First-principles data

crystal  symmetry  method  D(E) averaged from about 0.2 eV below to about 0.2 eV above EF [states/eV per atom]  mean magnitude of the group velocity on the Fermi surface [10⁵ m/s]  arithmetic mean of the Voigt and Reuss shear moduli [GPa]  E_Hill [GPa]  stiffness matrix element C11 [GPa]  stiffness matrix element C12 [GPa]
CaLaAuCu  F-43m  SOGGA  0.673  4.695  25.16  66.68  91.57  49.61